First-principles data

Within GLLB-SC, tetragonal BaTiO3 (P4mm) (remark: doubtful) is found to have a directionally averaged hole effective mass (harmonic mean) of 1.533 mₑ.

Within r2SCAN, HfGeSi2O8 (Pmmm) (at 20 GPa) is found to have a directionally averaged hole effective mass (harmonic mean) of 1.572 mₑ.

Within optB88-vdW, tetragonal Al2 Lu1 O6 Y1 (P4/mmm, no. 123) (on the lattice of LaYAl2O6) is found to have a directionally averaged hole effective mass (harmonic mean) of 0.770 mₑ.

monoclinic Hf2 O8 Ti1 Zr1 (P2/m, no. 10) was studied in r2SCAN, where its directionally averaged hole effective mass (harmonic mean) equals 1.974 mₑ.

tetragonal Ba1 O6 Pb1 Ti2 (P4/mmm, no. 123) (on the lattice of BaPbHf2O6) was studied in PBEsol (remark: doubtful), where its directionally averaged hole effective mass (harmonic mean) equals 1.586 mₑ.

Within PBEsol, trigonal Ga1 N3 Sc1 Y1 (P3m1, no. 156) is found to have a directionally averaged hole effective mass (harmonic mean) of 0.625 mₑ, a shear modulus (VRH average) of 80.08 GPa, a Young's modulus E in the Hill approximation of 211.3 GPa, a C11 of 347.1 GPa and a C12 of 140.0 GPa.

α-germanium(II) telluride (R3m, no. 160) (-0.8% biaxial strain in the (11-20) plane) was studied in LDA (remark: doubtful: the gap is so narrow that the bands may be inverted), where its directionally averaged hole effective mass (harmonic mean) equals 0.134 mₑ. Experiment gives GeTe (R3m) a hole mass of 0.3 m_e (2e+20 carriers per cm³, density-of-states).

Within PBE+D3(BJ), rhombohedral Al1 Cd1 In1 O4 (R3m, no. 160) is found to have a directionally averaged hole effective mass (harmonic mean) of 2.783 mₑ.